DFT results

Within LAK on r2SCAN geometries, an O atom (neighbours Ga at 1.84 Å (which has 4 O), Ga at 1.89 Å (4 O), In at 2.18 Å (5 O); 3.05 Å from the defect) at an O vacancy holding one H (charge -1; as H on metal; the missing O was bonded to 1 In and 2 Ga; nearest metals In at 1.5 Å, Ga at 2.1 Å, Ga at 2.1 Å, In at 3.2 Å and Ga at 3.4 Å) in amorphous In-Ga oxide (In:Ga = 2:1) (remark: such values missed their lab check; a learned potential made the glass; the structure isn't a minimum in HSE06; it may ionize in a larger cell; metals trap two of the electrons, and in HSE06 such forms are almost never as stable as charge +1) is found to have a ¹⁷O NMR quadrupolar coupling parameter C_Q of 4.87 MHz and an asymmetry η_Q of the quadrupole coupling tensor of 0.30.
Within PBE0-D3(BJ)/SMD//B3LYP-D4, the aqueous oxidation of the Ge-Si bond of Ge(OH)F2-SiH3 (a cluster model of SiGe) by H2O2 (3 further explicit waters, etchant at 1 mol/L, multistep oxidation) (remark: this method missed its lab check) is found to have a Gibbs energy of the fourth intermediate relative to the separated reactants (with the bond broken and nothing in its place, 25 °C) of -37.1 kJ/mol, a Gibbs energy of the fifth transition state relative to the separated reactants (Ge-O forms, O-O breaks and 3 H transfers, 25 °C) of 30.4 kJ/mol and a Gibbs energy ΔG of the post-reactive complex relative to the reactants at infinite separation (25 °C) of -410.8 kJ mol⁻¹.
A Ga atom (with a share of the trapped electrons; neighbours O at 1.89, 1.94 and 1.95 Å; nearest metal Ga at 2.60 Å; 2.54 Å from the defect) at interstitial H (charge -1; as a hydroxyl; nearest metals Ga at 2.4 Å, Ga at 2.4 Å, Ga at 2.5 Å, In at 2.6 Å and Ga at 2.8 Å) in amorphous indium gallium zinc oxide with an atomic ratio of In:Ga:Zn = 1:4:1 was studied in HSE06 ΔSCF on r2SCAN geometries (remark: not checked against measurements; a learned potential made the glass; metals trap two of the electrons, and in HSE06 such forms are almost never as stable as charge +1; includes a lasting rearrangement of the glass; without the cell's charged background, about 0.2 eV higher per unit of positive charge), where its E_B(Ga 2p) − ⟨E_B(Ga 2p, defect-free film)⟩ equals -0.22 eV.
Within r2SCAN+rVV10//rev-vdW-DF2, PH2 on the (100) surface of rhodium (remark: the same calculation in rev-vdW-DF2 missed its lab check) is found to have an E_form using PH3 gas and H2 gas as references of -2.43 eV.